Calculated properties

| Crystal | Symmetry | System | Theory | Remark | Result |
|---|---|---|---|---|---|
| amorphous mixed oxide of indium, gallium and zinc in the atomic proportions 3:1:2 | - | O atom (of a hydroxyl; neighbours Zn at 2.00 Å (which has 4 O), In at 2.21 Å (5 O), In at 2.27 Å (6 O); H at 0.971 Å; 0.97 Å from the defect) at interstitial H (charge +1; as a hydroxyl; nearest metals Zn at 2.2 Å, Ga at 2.5 Å, In at 2.6 Å, In at 2.9 Å and In at 2.9 Å) | HSE06 ΔSCF on r2SCAN geometries | a learned potential made the glass; without the cell's charged background, about 0.2 eV higher per unit of positive charge | O 1s chemical shift in binding energy, referenced to the average of all O sites in the defect-free film 1.68 eV |
| Ir(111), with a quarter layer of O in fcc hollows (2×2) | - | C atom (bonded to O and 2 C) of intact adsorbed acetone, coverage 0.98 per nm² | RPBE ΔSCF on r2SCAN+rVV10 geometries | not checked against measurements | core-level C 1s binding-energy shift (relative to C bonded to O and 2 C in gaseous acetone, after adding the adsorbate-free surface's work function) -2.20 eV |
| Si (silicon) | - | point defect Os_i, charge +1, spin 1/2, about D2d symmetry, nucleus: Si with 4 Si at 2.35 to 2.36 Å, 4.53 Å from the atom with the most spin, mean of 4 alike | HSE06 | sensitive to the k-mesh; the isotropic part lacks core polarization | Si-29 contact hyperfine constant -23.2 MHz; b(²⁹Si) (A∥ = a + 2b) -2.20 MHz |
| reactant adduct of the vapor-phase abstraction step InCl3 + CH3 → InCl2 + CH3Cl | - | S = 1/2 | ωB97X-D3(BJ) | - | In–Cl separation for the bond that undergoes scission in the reaction 2.30 angstrom; MBO of the In–Cl bond that breaks in the reaction 1.01; C-Cl bond distance (bond that forms during the reaction) 3.59 angstrom; carbon-chlorine bond order from Mayer analysis for the bond that the reaction forms 0.00 |
| amorphous HfO2 with 6.7 F per nm² | - | reaction Hf(py)* + 4 F* → Hf vacancy + HfF4(py)(g) (py = pyridine) at a top Hf atom (originally bonded to 5 F and 1 O), 1.19 nm² cell | r2SCAN+rVV10 | not checked against measurements; a state may be metastable; one patch of a glass that a learned potential made; the surface is metastable, as it has a lower form | desorption energy of the volatile etch product 4.47 eV |
| Ru(0001) fully covered with fcc-site H | - | C atom (in CHOS; bonded to H, O and S) of reacted COS (turned into CHOS (with H from the slab, on Ru)), surface concentration Γ = 0.99 nm⁻² | RPBE ΔSCF on r2SCAN+rVV10 geometries | its lab check passed, but had no case like this; other products may be lower | Fermi-referenced C 1s XPS binding energy calibrated to a single measured peak 285.94 eV |
| a-SiO2 with 4.1 OH/nm² | - | reaction O-H* + (O)2WF4* → (O)3WF3* + HF (later ligand exchange; following O-H* + WF6 → O-WF5* + HF and then O-H* + O-WF5* → (O)2WF4* + HF; the grafted W is bonded to two O of the surface), cell cross-section 1.45 nm² parallel to the surface | r2SCAN+rVV10 | may be largely strain; one patch of a glass that a learned potential made | d(W-O) of the new bond, product 1.91 angstrom |
| a-Al2O3 (7.2 OH/nm²) | - | surface Al atom (bonded to 5 O, and to N of the adsorbate; 2.0 Å below the adsorbate-free surface's top heavy atom) beside intact adsorbed aniline, surface concentration Γ = 0.90 nm⁻² | PBEsol ΔSCF on r2SCAN+rVV10 geometries | one small patch, and a learned potential made the glass; the surface is metastable, as it has a lower form; its calibration, in a metal, may not carry over | aluminum 2p3/2 ionisation energy referred to the adsorbate-free surface's vacuum level after calibration against a single measured line 79.46 eV |
| ZrO2/SiO2 gate stack on Si(001) | - | mean line of the regular Zr atoms inside the amorphous ZrO2 in a stack | r2SCAN ΔSCF on HSE06 geometries | one small model of the interface | difference of the Zr 3d binding energy from that of gaseous ZrF4 (the solid's counted from the valence band maximum of Si, and the gas's from the vacuum level) -8.44 eV |
| amorphous InGaZnO4 (cooled at 3 K/ps) | - | O atom (bonded to 2 Ga and 1 Zn; 3.15 Å from the defect) at an O vacancy (charge +2; the missing O was bonded to 1 In, 1 Ga and 1 Zn; nearest metals Zn at 2.3 Å, Zn at 2.8 Å, Ga at 3.0 Å, Ga at 3.0 Å and In at 3.2 Å) | LAK on r2SCAN geometries | such values missed their lab check; a learned potential made the glass | nuclear quadrupole coupling constant C_Q of ¹⁷O -4.59 MHz |
| wurtzite AlN with Ga on 12.5% of the cation sites and La on 12.5% of the cation sites | - | stress-free, one quasi-random Al36Ga6La6N48 cell, single domain | PBEsol | not checked against measurements | e33 1.56 C/m2; e31 -0.55 C/m2; e15 -0.58 C/m2; effective e31 of a clamped film -1.12 C/m2 |
| amorphous Ga-Zn oxide (Ga:Zn = 1:2) | - | Zn atom (neighbours O at 1.98, 1.98, 2.02 and 2.36 Å; nearest metal Zn at 2.81 Å; 1.38 Å from the defect) at an O vacancy (charge +1; the missing O was bonded to 1 Ga and 2 Zn; nearest metals Zn at 1.4 Å, Ga at 1.8 Å, Zn at 3.0 Å, Zn at 3.3 Å and Ga at 3.4 Å) | LAK on r2SCAN geometries | a learned potential made the glass; this form is never the stable one in HSE06 | spin-up minus spin-down s-electron count in the atomic PAW sphere 0.013 electrons; p spin population ρp inside the atom's PAW sphere 0.022 electrons; net spin of d character in the atom's projector augmented-wave sphere 0.023 electrons |
| GaN (gallium(III) nitride) | - | B_Ga-V_Ga associate, total magnetic moment 2 μB for q = +1 and 3 μB for q = 0 | HSE06 | the same atoms are lower as another defect; may be a broken-symmetry spin state; the spin is unsure; such values missed their lab check | PL FWHM (0 K, electron capture, initial charge +1) 0.31 eV |
| the gas-phase dissociative electron attachment e⁻ + BHFCl → BHCl + F⁻ | - | - | r2SCAN-D4//ωB97X-D3(BJ) | not checked against measurements | minimum energy thermochemically required for the reaction at 0 K 3.77 eV |
| GaI⁺ formation from gaseous GaClI⁺ by neutral loss of Cl | - | - | ωB97M-V//ωB97X-D3(BJ) | not checked against measurements | dissociation energy at 0 K 3.50 eV |
| two-atom system of uncharged N and Ag in free space | - | zero of energy at infinitely separated atoms, lowest electronic state obtained | scalar-relativistic LDA | not checked against measurements | interatomic potential at 1.6 Å -0.816 eV; interatomic potential at 1.8 Å -2.015 eV; interatomic potential at 2 Å -2.127 eV |
| reaction TaCp(CO)4(g) + 3 Al(CH3)3(g) + 28/11 H2(g) → Al3Ta(s) + CpH(g) + 27/22 C2H4(g) + 4 CO(g) + 72/11 CH4(g) | - | - | rev-vdW-DF2 | this method missed its lab check, putting depositions too far uphill | reaction energy (electronic) -0.37 eV; free energy of reaction, ΔGr, at 200 °C and a partial pressure of 1 bar for each gas -3.36 eV; free energy of reaction, ΔGr, at 300 °C and a partial pressure of 1 bar for each gas -4.02 eV; free energy of reaction, ΔGr, at 400 °C and a partial pressure of 1 bar for each gas -4.65 eV |
| Pca2_1 Hf0.5Zr0.5O2 (001) slab in vacuum (6 cation layers) | - | polar axis: c, cation order: alternating Hf/Zr planes, cell: 1×2 (53 Å²), adsorbates per cell: 2 OH⁻ (positive face) and 2 H⁺ (negative face) | one-shot HSE06 on r2SCAN+rVV10 orbitals and geometries | not checked against measurements; rough, as the bare film leaves this phase | total-energy change per pair of compensating surface charges, relative to the bare film, with H2O consumed (negative if favored) -0.978 eV |
| a-TiO2 (4.1 OH/nm²) | - | reaction Si(nPr)(OMe)3 → Si(nPr)(OMe)2* + OMe* (Si(nPr)(OMe)3 = trimethoxy(propyl)silane), surface cell area 1.46 nm², p = 10 Pa | transition-state theory on HSE06-D3(BJ)//r2SCAN+rVV10 | r2SCAN+rVV10 missed its lab check on sticking probabilities; one patch of a glass that a learned potential made; the product can fall back, so it assumes a further step that takes 1 s | log10 of the net turnover frequency in s⁻¹ at 150 °C, neglecting competing reactions 0.7; log10 of the net turnover frequency in s⁻¹ at 250 °C, neglecting competing reactions -2.3; log10 of the net turnover frequency in s⁻¹ at 350 °C, neglecting competing reactions -4.6; log10 of the net turnover frequency in s⁻¹ at 450 °C, neglecting competing reactions -6.3 |
| P42/nmc HfO2 containing 6.25 cation% La, 3.12 cation% Si and compensating vacancies on 1.56% of O sites | - | fully relaxed Hf29La2SiO63 supercell, one special quasi-random structure | r2SCAN | not checked against measurements; the tetragonal cell is distorted, and is tetragonal only on average | smallest pseudocubic lattice constant 5.104 angstrom; intermediate-length cell edge in the pseudocubic setting 5.126 angstrom; pseudocubic long-axis length 5.204 angstrom |
| PtSi (platinum silicide) | No. 62 | isolated [100] nanowire with a diameter of 0.45 nm, made, 6-atom Pt3Si3 repeat unit, axial transport at 300 K | PBEsol + non-self-consistent spin-orbit coupling on rescaled r2SCAN geometries | not checked against measurements; partly reconstructed from the ideal cut | ballistic Landauer conductance at μ − EF = -0.2 eV 0.515 G₀; ballistic Landauer conductance at μ − EF = -0.1 eV 0.0217 G₀; ballistic Landauer conductance at μ − EF = +0.1 eV 0.0159 G₀; ballistic Landauer conductance at μ − EF = +0.2 eV 0.502 G₀ |
| dissociative ionization of gas-phase NClBr2 by electron impact to give NBr2⁺ + Cl + 2e⁻ | - | - | r2SCAN-D4//ωB97X-D3(BJ) | not checked against measurements | minimum energy thermochemically required for the reaction at 0 K 11.01 eV |
| O vacancy in the vicinity of the a-InGaZnO4/a-SiO2 interface (model no. 2) | - | at a depth of 1.7 Å in amorphous SiO2 from interface 1, 2-fold coordinated by Si | HSE06 | one site in one model; this method missed its lab check | Fermi contact coupling of 29Si at the atom carrying the most spin, charge state +1 -1186.3 MHz |
| bare Mo(110) | - | reaction MoCl5 → MoCl4* + Cl* at a full inhibitor layer of acetic acid (bound by AcOH → C2H3O* + O* + ½ H2; 3.9 per nm²), less one molecule per cell,, 1.54 nm² cell, gas at 10 Pa | transition-state theory on optB88-vdW//r2SCAN+rVV10 | not checked against measurements; an upper limit; the inhibitors move aside, over an unknown barrier; with estimated vibrations | decadic logarithm of the reaction probability per incident molecule at 400 °C 0.0 |